Simulation summary

orthorhombic ordered Mg₀.₅Hg₀.₅Se (#31) was studied in r2SCANh, where its static dielectric constant equals 12.
Within DFT (r2SCAN), the (102) facet of orthorhombic KY(TeO₃)₂ (#62) is found to have a surface energy σ of 0.4 J/m2.
Hf2TiO6 (Pbcn) was studied in DFT (r2SCAN), where its D_calc equals 8.08 g/cc, its decomposition energy ΔEd (compound minus competing phases) equals 22 meV/atom and its cohesive energy per atom equals 7.45 eV atom⁻¹.
triclinic AgSnF₆ (#2) was studied in HSEsol, where its calculated band gap equals 2.9 eV.
Within DFT (r2SCAN), the (0001) facet of trigonal Ti₃Ni₄Al₂ (#164) (no spin) is found to have a work function φ of 2.8 eV.
cubic V₇Ge (#229) was studied in r2SCAN+rVV10, where its average volume per atom equals 13 Å³/atom.
Within r2SCAN's bands fitted to HSE06's (with spin-orbit coupling), SiTe2 (C2/c) is found to have an Eg of the adopted band structure in HSE06 with spin-orbit interaction of 1.08 eV.
The (10-12) surface of V2SnC MAX phase (P63/mmc) was studied in DFT (r2SCAN), where its work function φ equals 3.9 eV.